Relaxed structures from a DFT study of N on O's site near the interface of SiO2 on Si3N4

They can include metastable forms and reference structures, such as a clean host or a free molecule. Learned potentials proposed many of the starting structures, and made any amorphous part.

A periodic cell (H11N82O74Si97, charge +1), relaxed in HSE06:
264
Lattice="11.3 0 0 0 11.3 0 0.0291 0.0511 25.4063" pbc="T T T"
O 8.406 9.001 0.037
Si 0.963 8.084 0.109
O 6.244 10.192 0.134
Si 6.88 8.709 0.277
Si 3.198 9.785 0.329
O 8.969 5.953 0.355
N 1.798 6.669 0.419
O 10.49 10.672 0.373
N 10.656 7.938 0.453
O 4.826 5.86 0.553
Si 9.566 2.198 0.655
O 11.069 2.788 0.82
N 4.175 8.434 0.843
N 1.626 9.409 0.889
Si 6.015 4.809 0.964
Si 1.096 1.839 1.061
Si 3.238 3.854 1.061
N 3.746 11.194 1.088
N 8.287 3.121 1.254
Si 5.472 10.972 1.281
Si 9.96 6.64 1.418
N 6.199 1.12 1.545
N 4.909 3.536 1.466
O 2.474 2.509 1.569
N 6.575 8 1.824
N 9.161 0.874 1.866
N 11.181 5.538 1.959
Si 1.497 6.168 1.982
Si 10.526 11.153 1.971
Si 7.69 1.663 2.065
N 2.671 4.964 2.234
N 0.607 0.853 2.317
N 6.99 5.315 2.33
Si 5.014 8.5 2.412
Si 5.387 2.255 2.586
Si 1.259 9.26 2.619
Si 7.964 3.955 2.735
N 5.189 10.14 2.81
Si 7.326 6.923 2.932
N 9.087 7.102 2.882
N 10.914 9.766 2.881
Si 3.721 11.083 2.885
H 10.225 9.034 2.996
N 1.438 7.59 3.068
N 6.931 2.665 3.324
Si 10.94 4.633 3.421
H 3.516 7.056 3.487
N 2.363 10.226 3.522
N 4.232 1.346 3.565
N 0.846 3.447 3.696
N 9.428 3.886 3.679
N 4.365 7.555 3.691
Si 2.37 4.25 3.767
Si 0.66 1.728 3.873
H 9.666 1.894 4.117
N 10.413 1.331 4.487
Si 9.605 6.719 4.524
N 2.386 5.686 4.648
N 11.119 6.012 4.604
N 6.773 7.384 4.552
Si 1.303 6.93 4.715
N 1.929 1.176 4.921
N 3.404 3.555 4.937
Si 3.498 1.897 5.084
N 8.378 5.563 5.077
Si 1.864 10.752 5.12
H 7.307 2.51 5.189
Si 5.198 7.227 5.158
Si 8.973 4.026 5.415
N 0.293 10.435 5.666
Si 10.241 0.322 5.795
N 9.217 7.782 5.827
N 7.998 2.721 5.915
Si 3.261 5.01 5.907
Si 7.735 6.857 5.901
N 4.819 5.685 5.995
N 1.835 7.695 6.192
N 3.042 10.153 6.235
H 10.814 4.978 6.323
N 8.886 10.681 6.267
H 5.524 10.683 6.387
N 5.035 8.293 6.546
N 4.158 1.55 6.649
N 10.128 4.29 6.606
Si 3.326 8.534 6.793
Si 9.26 9.084 6.888
Si 4.26 11.146 6.952
N 10.693 0.849 7.33
N 2.241 5.168 7.322
Si 5.746 5.278 7.409
N 6.957 6.56 7.372
Si 0.318 10.642 7.381
Si 7.435 2.492 7.526
N 6.032 3.553 7.622
Si 1.806 6.79 7.725
N 7.664 9.161 7.729
Si 7.949 10.898 7.744
Si 6.295 8.141 7.846
N 6.765 0.873 7.897
N 10.731 9.277 7.934
N 1.603 0.212 8.127
Si 4.652 2.554 8.066
N 0.559 3.161 8.233
Si 10.224 3.793 8.207
N 3.141 7.688 8.309
Si 0.509 1.5 8.409
N 8.898 2.712 8.472
Si 1.933 4.066 8.597
N 4.191 10.856 8.675
N 4.867 5.547 8.829
N 3.238 3.086 8.853
N 0.562 6.95 8.918
Si 5.638 0.378 9.223
N 8.849 11.168 9.177
Si 0.222 8.602 9.285
Si 4.274 7.02 9.433
Si 2.57 10.975 9.416
N 5.593 8.152 9.455
Si 9.385 1.465 9.566
N 10.203 4.856 9.552
H 5.246 4.986 9.583
N 5.071 1.869 9.683
N 1.675 9.549 9.844
N 11.068 1.279 9.965
N 1.697 4.835 10.13
H 9.343 4.86 10.081
Si 0.228 5.735 10.178
N 6.443 10.658 10.288
Si 3.541 2.302 10.394
N 2.388 0.998 10.647
Si 8.03 11.19 10.672
Si 5.861 9.142 10.839
N 10.894 8.681 10.875
N 8.429 1.586 10.968
N 3.849 6.492 11.023
H 8.79 7.038 11.011
Si 2.911 5.02 11.329
Si 0.635 0.862 11.365
Si 1.164 9.21 11.447
N 3.654 3.475 11.691
Si 9.962 7.533 11.744
N 11.157 6.248 11.814
O 7.056 8.748 11.901
N 4.475 9.162 11.916
N 8.703 10.766 12.217
Si 3.758 7.631 12.312
N 0.946 10.675 12.258
N 2.028 8.012 12.384
Si 9.077 1.179 12.479
N 10.783 1.595 12.597
O 2.214 5.41 12.756
O 5.593 4.731 12.927
Si 1.14 6.612 12.913
Si 7.454 9.928 12.993
N 6.101 11.048 13.033
Si 4.519 3.523 13.236
N 9.605 8.159 13.295
Si 4.627 10.228 13.32
H 10.171 8.977 13.492
O 3.272 11.098 13.512
O 5.401 2.226 13.568
O 8.038 1.649 13.659
N 4.655 7.05 13.748
Si 1.708 10.734 13.779
Si 6.512 1.142 13.944
Si 6.004 5.953 13.905
O 7.453 6.741 13.883
Si 0.113 1.869 14.142
O 1.161 3.086 14.241
O 0.836 6.876 14.498
Si 8.423 7.921 14.506
O 0.952 0.566 14.606
O 3.592 3.715 14.598
N 7.594 9.428 14.644
O 1.504 9.421 14.668
N 4.874 9.543 14.908
O 10.255 2.096 15.227
Si 4.53 7.915 15.241
O 6.19 5.157 15.316
Si 2.257 3.269 15.432
Si 1.535 8.013 15.438
O 6.415 0.529 15.46
Si 6.32 10.19 15.626
O 3.055 7.632 15.816
O 9.156 7.705 15.93
O 2.461 1.85 16.253
O 5.637 7.392 16.335
O 1.574 4.341 16.496
Si 6.341 5.962 16.704
Si 10.299 1.933 16.825
O 10.548 5.763 16.909
O 0.841 8.227 16.878
O 8.836 1.46 17.25
Si 9.32 6.76 17.227
O 6.242 9.976 17.248
O 0.154 0.919 17.292
O 7.84 6.084 17.317
Si 1.759 0.864 17.387
Si 0.259 4.622 17.443
O 10.632 3.319 17.548
O 2.032 10.537 17.517
O 5.5 5.118 17.756
Si 1.282 9.205 18.1
O 4.745 2.795 18.443
O 7.345 3.246 18.544
Si 8.043 1.789 18.6
O 9.656 7.505 18.646
Si 5.918 10.77 18.626
O 4.458 0.148 18.74
O 2.336 1.542 18.745
Si 5.881 3.909 18.737
O 6.916 0.697 18.794
O 11.186 9.635 18.808
O 0.669 5.001 18.957
Si 3.898 1.613 19.152
O 2.174 8.308 19.165
Si 10.015 8.802 19.552
O 9.083 1.603 19.819
O 8.637 9.599 19.797
O 6.109 9.855 19.962
O 5.901 4.627 20.183
O 3.931 6.481 20.233
Si 2.603 7.391 20.436
Si 0.851 4.888 20.55
O 3.988 2.009 20.714
O 1.942 3.736 20.83
Si 7.447 9.866 20.877
O 1.435 6.369 20.976
Si 4.955 5.544 21.106
O 10.6 8.634 21.085
Si 9.11 0.976 21.3
O 10.795 4.506 21.395
Si 3.239 3.14 21.587
O 7.793 11.324 21.561
O 10.358 11.274 21.555
O 2.95 8.408 21.682
O 4.158 4.423 21.97
O 5.838 6.518 22.032
O 7.327 8.718 22.02
Si 10.849 9.859 22.131
O 9.328 2.289 22.22
O 1.125 10.101 22.431
Si 10.263 3.553 22.627
O 2.795 2.287 22.876
Si 6.875 7.413 22.881
Si 2.286 9.137 22.925
O 0.299 3.007 23.335
O 8.151 6.489 23.265
O 10.185 9.442 23.544
O 9.379 4.33 23.746
O 2.261 4.913 23.849
O 1.426 7.888 23.805
O 3.78 7.011 23.902
Si 1.7 2.604 23.989
O 3.187 9.805 24.078
Si 2.345 6.449 24.288
Si 8.342 5.365 24.427
N 6.224 7.831 24.424
H 9.386 1.74 24.709
N 2.367 3.941 24.93
O 1.481 1.343 24.977
O 6.905 4.787 24.957
Si 4.789 7.312 25.145
Si 9.936 9.374 25.131

A periodic cell (H11N82O74Si97, net moment 1 μB), relaxed in HSE06:
264
Lattice="11.3 0 0 0 11.3 0 0.0291 0.0511 25.4063" pbc="T T T"
Si 6.87 8.626 0.248
O 6.307 10.147 0.151
N 1.803 6.486 0.349
Si 3.219 9.733 0.315
O 10.503 10.589 0.329
O 9.017 5.902 0.362
N 10.722 7.874 0.441
Si 9.628 2.25 0.693
O 4.968 5.882 0.745
N 4.198 8.369 0.819
O 11.083 2.94 0.93
N 1.681 9.275 0.885
Si 1.15 2.017 1.052
Si 6.133 4.788 1.086
N 3.784 11.145 1.1
N 8.303 3.096 1.304
Si 3.503 3.834 1.323
Si 5.515 10.913 1.296
Si 10.016 6.619 1.412
N 6.273 1.039 1.641
O 2.555 2.553 1.641
N 9.269 0.872 1.83
N 5.105 3.526 1.78
N 6.62 7.95 1.826
Si 10.627 11.13 1.887
N 11.211 5.512 2.006
Si 1.534 6.134 1.966
Si 7.783 1.598 2.091
N 0.683 0.886 2.219
N 2.721 4.961 2.338
N 7.117 5.286 2.428
Si 5.034 8.418 2.381
Si 1.309 9.195 2.58
Si 5.53 2.157 2.749
Si 8.041 3.897 2.812
N 5.211 10.055 2.81
N 9.153 7.112 2.898
H 10.277 9.058 2.946
N 10.988 9.775 2.858
Si 3.761 11.02 2.894
Si 7.399 6.922 2.955
N 1.48 7.545 3.079
N 7.091 2.544 3.43
Si 10.986 4.621 3.459
H 3.619 6.892 3.473
N 2.387 10.184 3.518
N 4.309 1.265 3.643
N 0.881 3.424 3.737
N 9.497 3.852 3.745
N 4.404 7.485 3.689
Si 0.71 1.694 3.829
Si 2.385 4.239 3.847
H 9.734 1.885 4.108
N 10.466 1.282 4.447
Si 9.657 6.719 4.533
N 11.163 5.999 4.645
N 6.824 7.38 4.577
N 2.416 5.664 4.732
Si 1.347 6.918 4.723
N 1.959 1.14 4.905
N 3.43 3.522 4.997
Si 3.522 1.86 5.111
N 8.436 5.558 5.108
Si 1.892 10.716 5.103
H 7.429 2.461 5.205
Si 5.242 7.202 5.159
Si 9.033 4.027 5.463
N 0.325 10.411 5.675
Si 10.283 0.308 5.779
N 9.263 7.78 5.844
Si 7.785 6.851 5.919
N 8.07 2.715 5.966
Si 3.308 4.986 5.961
N 4.869 5.662 6.018
N 1.861 7.693 6.212
N 3.069 10.14 6.243
N 8.92 10.681 6.273
H 10.841 5.019 6.379
H 5.551 10.666 6.428
N 5.063 8.271 6.551
N 4.176 1.53 6.687
N 10.169 4.317 6.664
Si 3.355 8.52 6.797
Si 9.293 9.084 6.891
Si 4.278 11.128 6.974
N 10.73 0.85 7.318
N 2.285 5.166 7.372
Si 5.794 5.27 7.43
N 7.002 6.554 7.392
Si 0.352 10.638 7.381
Si 7.471 2.489 7.554
N 6.064 3.542 7.651
Si 1.835 6.789 7.741
N 7.692 9.161 7.733
Si 7.979 10.895 7.745
Si 6.326 8.134 7.847
N 6.796 0.87 7.916
N 10.757 9.282 7.949
N 1.63 0.207 8.141
Si 4.679 2.545 8.087
N 0.588 3.157 8.272
Si 10.255 3.796 8.25
N 3.169 7.689 8.325
Si 0.532 1.494 8.41
N 8.93 2.716 8.509
Si 1.96 4.062 8.631
N 4.213 10.843 8.7
N 4.908 5.542 8.848
N 3.268 3.086 8.88
N 0.588 6.948 8.939
Si 5.662 0.37 9.233
N 8.877 11.161 9.184
Si 0.241 8.601 9.297
Si 4.303 7.015 9.438
Si 2.592 10.969 9.431
N 5.621 8.146 9.459
Si 9.41 1.456 9.579
N 10.224 4.86 9.595
H 5.28 4.984 9.606
N 5.095 1.857 9.707
N 1.692 9.547 9.861
N 11.089 1.264 9.968
N 1.714 4.832 10.162
H 9.388 4.813 10.157
Si 0.252 5.741 10.203
N 6.469 10.648 10.293
Si 3.564 2.295 10.414
N 2.408 0.994 10.665
Si 8.053 11.179 10.673
Si 5.874 9.138 10.838
N 10.908 8.678 10.888
N 8.443 1.575 10.975
N 3.869 6.492 11.03
H 8.804 7.036 11.038
Si 2.932 5.022 11.347
Si 0.652 0.857 11.368
Si 1.176 9.21 11.459
N 3.671 3.475 11.708
N 11.175 6.252 11.839
Si 9.977 7.535 11.767
O 7.055 8.744 11.915
N 4.479 9.169 11.907
N 8.71 10.757 12.227
Si 3.77 7.636 12.312
N 0.952 10.674 12.269
N 2.044 8.016 12.395
Si 9.086 1.169 12.485
N 10.79 1.591 12.591
O 2.24 5.42 12.775
O 5.604 4.738 12.937
Si 1.16 6.618 12.931
Si 7.445 9.937 12.994
N 6.095 11.061 13.025
Si 4.528 3.533 13.252
N 9.614 8.164 13.317
Si 4.621 10.239 13.306
H 10.182 8.979 13.517
O 3.273 11.118 13.507
O 5.411 2.24 13.587
O 8.043 1.641 13.662
N 4.661 7.054 13.749
Si 1.712 10.746 13.788
Si 6.514 1.145 13.947
Si 6.012 5.963 13.913
O 7.459 6.753 13.89
Si 0.119 1.882 14.13
O 1.176 3.092 14.202
O 0.845 6.888 14.509
Si 8.415 7.942 14.516
O 0.943 0.574 14.612
O 3.596 3.731 14.61
N 7.574 9.443 14.643
O 1.521 9.43 14.672
N 4.856 9.548 14.89
O 10.252 2.143 15.193
Si 4.525 7.921 15.238
O 6.201 5.165 15.322
Si 2.242 3.296 15.419
O 6.4 0.532 15.459
Si 1.539 8.027 15.453
Si 6.292 10.195 15.622
O 3.057 7.635 15.824
O 9.115 7.766 15.958
O 2.418 1.884 16.25
O 5.639 7.403 16.324
O 1.536 4.377 16.454
Si 6.337 5.974 16.71
Si 10.244 1.988 16.793
O 10.507 5.804 16.829
O 0.83 8.247 16.877
O 8.755 1.555 17.167
Si 9.303 6.797 17.235
O 6.159 9.97 17.233
O 0.089 0.968 17.273
O 7.828 6.105 17.332
Si 1.694 0.902 17.376
Si 0.214 4.673 17.392
O 10.585 3.372 17.512
O 1.97 10.58 17.488
O 5.481 5.133 17.747
Si 1.221 9.256 18.098
O 4.692 2.798 18.377
Si 7.978 1.791 18.551
O 7.282 3.253 18.601
Si 5.842 10.773 18.612
O 6.845 0.701 18.705
O 2.273 1.574 18.733
Si 5.808 3.915 18.74
O 9.663 7.516 18.656
O 11.095 9.698 18.733
O 4.39 0.168 18.758
O 0.587 5.092 18.892
Si 3.837 1.647 19.131
O 2.095 8.403 19.192
Si 9.981 8.847 19.546
O 9.053 1.496 19.712
O 8.563 9.575 19.778
O 6.04 9.838 19.925
O 5.737 4.629 20.179
O 3.839 6.578 20.217
Si 0.735 4.97 20.491
Si 2.502 7.477 20.479
O 3.928 2.116 20.672
O 1.834 3.809 20.721
O 1.315 6.437 20.918
Si 7.37 9.84 20.855
Si 4.834 5.616 21.084
O 10.607 8.751 21.053
Si 8.965 0.988 21.244
O 10.654 4.547 21.287
Si 3.127 3.241 21.506
O 7.663 11.322 21.494
O 10.233 0.062 21.616
O 2.86 8.464 21.722
O 8.957 2.408 22.03
O 3.976 4.548 21.954
O 5.791 6.527 21.987
O 7.263 8.706 22.006
Si 10.833 9.959 22.143
O 1.109 10.27 22.378
Si 10.037 3.551 22.453
O 2.64 2.445 22.797
Si 6.81 7.4 22.876
O 11.276 2.68 22.991
Si 2.179 9.212 22.972
O 8.088 6.485 23.283
O 10.12 9.463 23.502
Si 1.396 2.907 23.682
O 9.327 4.33 23.684
O 1.448 4.573 23.846
O 1.26 8.16 23.8
O 3.653 6.619 23.989
O 3.214 9.83 24.07
Si 8.336 5.363 24.438
N 6.116 7.789 24.396
Si 2.565 5.526 24.578
H 9.52 1.823 24.727
O 1.49 1.845 24.901
O 6.933 4.761 25.029
N 3.527 4.219 25.077
Si 4.701 7.18 25.126
Si 9.959 9.271 25.093
Si 1.076 7.999 25.392
O 8.443 8.887 25.369

A periodic cell (H11N82O74Si97, charge -1), relaxed in HSE06:
264
Lattice="11.3 0 0 0 11.3 0 0.0291 0.0511 25.4063" pbc="T T T"
O 6.281 10.141 0.138
Si 6.848 8.623 0.228
N 1.762 6.519 0.308
Si 3.197 9.736 0.307
O 10.456 10.591 0.348
O 8.949 5.931 0.381
N 10.684 7.889 0.419
Si 9.65 2.227 0.698
O 4.903 5.876 0.731
N 4.171 8.37 0.813
N 1.65 9.297 0.873
O 11.112 2.876 0.96
Si 1.185 1.93 1.073
Si 6.051 4.782 1.052
N 3.767 11.139 1.1
Si 3.347 3.774 1.231
N 8.312 3.089 1.276
Si 5.495 10.907 1.284
Si 9.989 6.628 1.395
N 6.248 1.039 1.599
N 5.002 3.494 1.642
O 2.518 2.493 1.839
N 6.604 7.952 1.809
N 9.237 0.863 1.865
Si 1.513 6.127 1.914
Si 10.586 11.112 1.911
N 11.181 5.515 1.978
Si 7.752 1.606 2.06
N 0.649 0.838 2.258
N 2.696 4.961 2.298
N 7.048 5.273 2.403
Si 5.014 8.416 2.361
Si 1.286 9.193 2.567
Si 5.471 2.17 2.672
Si 8.004 3.9 2.764
N 5.199 10.049 2.804
Si 7.365 6.905 2.927
N 9.119 7.097 2.889
H 10.259 9.013 2.93
N 10.957 9.746 2.868
Si 3.747 11.012 2.887
N 1.461 7.538 3.049
N 7.026 2.573 3.375
Si 10.959 4.62 3.429
H 3.609 6.874 3.441
N 2.374 10.17 3.517
N 4.308 1.25 3.632
N 9.457 3.863 3.711
N 4.383 7.478 3.671
Si 0.688 1.7 3.824
N 0.842 3.434 3.757
Si 2.365 4.226 3.794
H 9.697 1.847 4.072
N 10.446 1.306 4.469
Si 9.631 6.713 4.519
N 11.139 6.002 4.625
N 6.8 7.366 4.561
N 2.394 5.652 4.699
Si 1.33 6.908 4.684
N 1.943 1.142 4.902
N 3.417 3.518 4.959
Si 3.512 1.857 5.081
N 8.419 5.553 5.112
Si 5.219 7.194 5.137
Si 1.874 10.719 5.087
H 7.375 2.474 5.18
Si 9.009 4.012 5.425
N 0.307 10.417 5.672
Si 10.265 0.312 5.778
N 9.237 7.78 5.832
N 8.029 2.711 5.936
Si 3.284 4.973 5.922
Si 7.76 6.846 5.904
N 4.842 5.658 6.005
N 1.849 7.683 6.185
N 3.046 10.14 6.239
H 10.849 4.96 6.32
N 8.903 10.682 6.27
H 5.529 10.664 6.422
N 5.044 8.268 6.534
N 10.164 4.275 6.621
N 4.158 1.533 6.674
Si 3.335 8.516 6.773
Si 9.273 9.081 6.878
Si 4.255 11.131 6.962
N 10.708 0.844 7.325
N 2.268 5.158 7.35
Si 5.767 5.27 7.413
N 6.977 6.554 7.381
Si 0.336 10.636 7.374
Si 7.449 2.488 7.529
N 6.044 3.542 7.641
Si 1.82 6.782 7.712
N 7.672 9.16 7.728
Si 7.961 10.892 7.738
Si 6.303 8.134 7.829
N 6.779 0.868 7.907
N 10.741 9.279 7.941
N 1.614 0.205 8.137
Si 4.659 2.543 8.071
Si 10.24 3.789 8.216
N 0.573 3.153 8.263
N 3.15 7.685 8.306
Si 0.518 1.491 8.405
N 8.91 2.713 8.487
Si 1.946 4.061 8.611
N 4.197 10.846 8.692
N 4.887 5.542 8.836
N 3.251 3.084 8.872
N 0.578 6.946 8.922
Si 5.646 0.372 9.222
N 8.859 11.16 9.178
Si 0.232 8.597 9.281
Si 4.282 7.016 9.422
N 5.601 8.149 9.448
Si 2.579 10.968 9.422
Si 9.396 1.456 9.561
N 10.211 4.857 9.562
H 5.266 4.987 9.594
N 5.079 1.859 9.697
N 1.682 9.544 9.852
N 11.075 1.265 9.965
N 1.698 4.829 10.147
H 9.357 4.844 10.097
Si 0.237 5.738 10.181
N 6.452 10.653 10.288
Si 3.549 2.294 10.403
N 2.394 0.992 10.66
Si 8.037 11.187 10.667
Si 5.863 9.139 10.827
N 10.898 8.676 10.875
N 8.435 1.581 10.963
N 3.853 6.491 11.018
H 8.792 7.036 11.025
Si 2.916 5.02 11.333
Si 0.64 0.858 11.363
Si 1.164 9.208 11.447
N 3.65 3.472 11.702
N 11.162 6.249 11.822
Si 9.967 7.534 11.752
O 7.051 8.751 11.903
N 4.475 9.164 11.905
N 8.7 10.767 12.221
Si 3.759 7.633 12.302
N 0.94 10.671 12.261
N 2.032 8.014 12.383
Si 9.075 1.179 12.476
N 10.783 1.593 12.592
O 2.224 5.416 12.762
O 5.579 4.733 12.931
Si 1.146 6.616 12.919
Si 7.44 9.938 12.99
N 6.09 11.061 13.02
Si 4.5 3.53 13.252
N 9.604 8.164 13.302
Si 4.622 10.232 13.306
H 10.175 8.977 13.503
O 3.271 11.104 13.496
O 8.022 1.658 13.642
O 5.385 2.236 13.589
N 4.656 7.055 13.738
Si 1.71 10.738 13.776
Si 6.5 1.148 13.94
Si 6.005 5.961 13.897
O 7.45 6.754 13.86
Si 0.102 1.868 14.142
O 1.119 3.109 14.262
O 0.837 6.887 14.499
Si 8.409 7.935 14.505
O 0.967 0.58 14.597
O 3.561 3.727 14.604
N 7.574 9.44 14.639
O 1.512 9.425 14.663
N 4.863 9.548 14.894
O 10.213 2.042 15.198
Si 4.526 7.92 15.23
O 6.212 5.166 15.301
Si 1.534 8.022 15.448
O 6.403 0.533 15.452
Si 2.221 3.299 15.452
Si 6.298 10.197 15.634
O 3.056 7.63 15.806
O 9.114 7.734 15.939
O 2.425 1.882 16.264
O 5.643 7.399 16.31
O 1.544 4.378 16.504
Si 6.335 5.966 16.698
Si 10.247 1.946 16.805
O 10.522 5.806 16.866
O 0.842 8.245 16.878
O 8.783 1.485 17.23
Si 9.302 6.789 17.239
O 6.186 9.989 17.25
O 0.117 0.962 17.294
O 7.822 6.098 17.326
Si 1.721 0.894 17.399
Si 0.208 4.656 17.442
O 10.56 3.364 17.455
O 1.991 10.571 17.484
O 5.455 5.114 17.702
Si 1.25 9.246 18.106
O 4.693 2.798 18.412
O 7.285 3.264 18.526
Si 7.994 1.811 18.592
O 9.643 7.531 18.647
Si 5.873 10.783 18.644
Si 5.816 3.922 18.72
O 11.124 9.678 18.746
O 4.415 0.165 18.766
O 6.869 0.714 18.759
O 2.297 1.554 18.757
O 0.537 5.011 18.957
Si 3.857 1.638 19.178
O 2.147 8.403 19.18
Si 9.998 8.839 19.559
O 9.034 1.624 19.797
O 8.594 9.591 19.798
O 6.083 9.864 19.965
O 5.82 4.677 20.134
O 3.868 6.556 20.2
Si 2.537 7.458 20.47
Si 0.806 4.926 20.564
O 3.968 2.072 20.718
O 1.971 3.814 20.662
O 1.333 6.445 20.863
Si 7.42 9.874 20.895
Si 4.887 5.616 21.067
O 10.626 8.702 21.058
Si 9.064 1.011 21.296
O 10.765 4.456 21.378
O 7.747 0.048 21.538
O 10.313 11.314 21.5
Si 3.187 3.233 21.555
O 2.901 8.438 21.72
O 4.114 4.51 21.947
O 5.823 6.572 21.945
O 7.297 8.74 22.044
Si 10.88 9.938 22.115
O 9.228 2.327 22.202
O 1.154 10.25 22.321
Si 10.239 3.541 22.653
O 2.705 2.478 22.851
Si 6.816 7.417 22.881
Si 2.205 9.2 22.954
O 1.524 4.894 23.339
O 8.081 6.49 23.291
O 0.162 2.875 23.413
O 10.141 9.514 23.486
O 9.319 4.34 23.735
O 1.244 8.19 23.783
Si 1.719 3.136 23.963
O 3.667 6.592 23.984
O 3.225 9.819 24.063
Si 8.308 5.361 24.447
N 6.092 7.784 24.391
Si 2.451 5.574 24.457
H 9.522 1.771 24.748
O 1.623 1.741 24.972
O 6.891 4.762 25.015
N 2.846 4.048 25.083
Si 4.671 7.172 25.12
Si 9.932 9.289 25.071
O 8.411 8.9 25.306
Si 1.042 8.025 25.374
